Simulation summary

Q: What does PBEsol on r2SCAN geometries give for vacancy-assisted scandium migration in cubic zirconium(III) nitride (ZrN) in Fm-3m, no. 225 (substituting for Zr, as a complex with a vacant Zr site) (remark: not checked against measurements)?
A: The solute-vacancy binding energy (positive if they attract) is 0.01 eV.

Task: estimate the optB86b-vdW on r2SCAN geometries result for Mn migration by the vacancy mechanism in IrO2 in P42/mnm (on Ir's site, paired with a vacancy of Ir) (remark: not checked against measurements).
Answer: solute-vacancy binding energy (positive if they attract) 0.08 eV

Task: estimate the RPBE on r2SCAN geometries result for vacancy-assisted yttrium migration in cubic nickel monoaluminide (NiAl) in Pm-3m, no. 221 (begun from Y on an Ni site and an Ni vacancy, lowest pair configuration with Y relocated to an Al site) (remark: not checked against measurements; may not be converged with the cell's size; the host rearranges differently round the pair and the lone vacancy).
Answer: solute-vacancy binding energy (positive if they attract) 0.48 eV

Q: What does optB86b-vdW on r2SCAN geometries give for vacancy-assisted silicon migration in cubic RuTi in Pm-3m, no. 221 (substituting for Ru, as a complex with a vacant Ru site) (remark: not checked against measurements; a structure wasn't relaxed in its final electronic state)?
A: The solute-vacancy binding energy (positive if they attract) is 0.19 eV.

Task: estimate the optB86b-vdW on r2SCAN geometries result for Ge migration by the vacancy mechanism in W2C in P-31m (on W's site, paired with a vacancy of W) (remark: not checked against measurements).
Answer: solute-vacancy binding energy (positive if they attract) 1.33 eV

Task: estimate the RPBE on r2SCAN geometries result for vacancy-assisted gold migration in orthorhombic iridium monosilicide (IrSi) in Pnma, no. 62 (replacing iridium, paired with an iridium vacancy, b the shortest and c the longest axis) (remark: not checked against measurements).
Answer: solute-vacancy binding energy (positive if they attract) 0.04 eV

Q: What does PBEsol on r2SCAN geometries give for vacancy-assisted zinc migration in tetragonal TiTaN2 in I41/amd, no. 141 (ordered alloy, substitutional on the N site, paired with a N vacancy) (remark: not checked against measurements)?
A: The solute-vacancy binding energy (positive if they attract) is 0.79 eV.

Task: estimate the PBEsol on r2SCAN geometries result for Sn migration by the vacancy mechanism in Ni2Si in Pnma (on Ni's site, paired with a vacancy of Ni, axes b < a < c) (remark: not checked against measurements).
Answer: solute-vacancy binding energy (positive if they attract) 0.54 eV

Q: What does RPBE on r2SCAN geometries give for vacancy-assisted calcium migration in trigonal Ni2Al3 in P-3m1, no. 164 (substituting for Al, as a complex with a vacant Al site) (remark: not checked against measurements; the host rearranges differently round the pair and the lone vacancy)?
A: The solute-vacancy binding energy (positive if they attract) is 2.11 eV.

Task: estimate the optB86b-vdW on r2SCAN geometries result for vacancy-assisted rhodium migration in tetragonal TiAlN2 in I41/amd, no. 141 (ordered alloy, substitutional on the N site, paired with a N vacancy) (remark: not checked against measurements).
Answer: solute-vacancy binding energy (positive if they attract) 0.97 eV

Q: What does optB86b-vdW on r2SCAN geometries give for vacancy-assisted nickel migration in hexagonal vanadium(III) nitride (VN) in P-6m2, no. 187 (substituting for V, as a complex with a vacant V site) (remark: not checked against measurements)?
A: The solute-vacancy binding energy (positive if they attract) is 0.31 eV.

Q: What does r2SCAN meta-GGA give for Bi migration by the vacancy mechanism in NbAl3 in I4/mmm (on Al's site, paired with a vacancy of Al) (remark: not checked against measurements)?
A: The solute-vacancy binding energy (positive if they attract) is 0.93 eV.

Q: What does optB86b-vdW on r2SCAN geometries give for vacancy-assisted niobium migration in cubic IrAl in Pm-3m, no. 221 (substituting for Ir, as a complex with a vacant Ir site) (remark: not checked against measurements)?
A: The solute-vacancy binding energy (positive if they attract) is -0.08 eV.

Q: What does RPBE on r2SCAN geometries give for vacancy-assisted germanium migration in cubic zirconium(IV) carbide (ZrC) in Fm-3m, no. 225 (substituting for Zr, as a complex with a vacant Zr site) (remark: not checked against measurements)?
A: The solute-vacancy binding energy (positive if they attract) is 2.86 eV.

Task: estimate the r2SCAN meta-GGA result for Si migration by the vacancy mechanism in ScAl in Pm-3m (on Al's site, paired with a vacancy of Al) (remark: not checked against measurements).
Answer: solute-vacancy binding energy (positive if they attract) 0.34 eV

Task: estimate the RPBE on r2SCAN geometries result for Os migration by the vacancy mechanism in HfC in Fm-3m (on Hf's site, paired with a vacancy of Hf) (remark: not checked against measurements).
Answer: solute-vacancy binding energy (positive if they attract) 1.42 eV

Q: What does RPBE on r2SCAN geometries give for Ti migration by the vacancy mechanism in Mo2C in Pbcn (on Mo's site, paired with a vacancy of Mo, axes a < c < b) (remark: not checked against measurements)?
A: The solute-vacancy binding energy (positive if they attract) is 0.01 eV.

Q: What does PBEsol on r2SCAN geometries give for vacancy-assisted osmium migration in tetragonal moly disilicide (MoSi2) in I4/mmm, no. 139 (substituting for Mo, as a complex with a vacant Mo site) (remark: not checked against measurements; may not be converged with the cell's size)?
A: The solute-vacancy binding energy (positive if they attract) is 0.26 eV.

Task: estimate the r2SCAN meta-GGA result for Fe migration by the vacancy mechanism in ZrSi2 in Cmcm (on Zr's site, paired with a vacancy of Zr, axes c < a < b) (remark: not checked against measurements; may not be converged with the cell's size).
Answer: solute-vacancy binding energy (positive if they attract) 0.36 eV

Q: What does r2SCAN meta-GGA give for vacancy-assisted cadmium migration in hexagonal Ti2AlN in P63/mmc, no. 194 (substituting for Al, as a complex with a vacant Al site) (remark: not checked against measurements)?
A: The solute-vacancy binding energy (positive if they attract) is 0.08 eV.

Task: estimate the r2SCAN meta-GGA result for vacancy-assisted rhenium migration in tetragonal copper dialuminide (CuAl2) in I4/mcm, no. 140 (substituting for Al, as a complex with a vacant Al site) (remark: not checked against measurements).
Answer: solute-vacancy binding energy (positive if they attract) 0.11 eV

Task: estimate the PBEsol on r2SCAN geometries result for vacancy-assisted germanium migration in trigonal niobium subnitride (Nb2N) in P-31m, no. 162 (substituting for Nb, as a complex with a vacant Nb site) (remark: not checked against measurements).
Answer: solute-vacancy binding energy (positive if they attract) 0.75 eV

Task: estimate the PBEsol on r2SCAN geometries result for vacancy-assisted iron migration in tetragonal Ru2Al3 in I4/mmm, no. 139 (substituting for Al, as a complex with a vacant Al site) (remark: not checked against measurements).
Answer: solute-vacancy binding energy (positive if they attract) 0.15 eV

Q: What does PBEsol on r2SCAN geometries give for vacancy-assisted niobium migration in cubic ruthenium monoaluminide (RuAl) in Pm-3m, no. 221 (substituting for Al, as a complex with a vacant Al site) (remark: not checked against measurements; the vacancy wasn't relaxed in its final electronic state; in the lowest pair an atom of Ru has filled the Al vacancy and left its own site empty)?
A: The solute-vacancy binding energy (positive if they attract) is -0.05 eV.